DFT results

diamond cubic Si (Fd-3m), Al on Si's site next to Al on Si's site, charge -1, spin 1/2, about D3d symmetry, nucleus: Si with 4 Si at 2.35 to 2.36 Å, 5.86 Å from the atom with the most spin, mean of 6 alike / PBEsol on HSE06 geometries / Voronoi spin population of the atom: 0.012 electrons
monoclinic hafnium oxide, interstitial carbon (C_i), charge -1, spin 1/2, about C1 symmetry, nucleus: Hf with 7 O at 2.04 to 2.28 Å and 1 C at 2.51 Å, 2.51 Å from the atom with the most spin / r²SCAN on HSE06 geometries (remark: this charge is never the stable one) / Voronoi spin population of the atom: 0.072 electrons
3C-silicon carbide (F-43m), chlorine substitutional on carbon (Cl_C), 3C polytype, charge +2, spin 1/2, about Td symmetry, nucleus: C with 4 Si at 1.82 to 1.92 Å, 1.82 Å from the atom with the most spin, mean of 12 alike / r²SCAN on HSE06 geometries (remark: the cell is far too small for this state) / Voronoi spin population of the atom: 0.003 electrons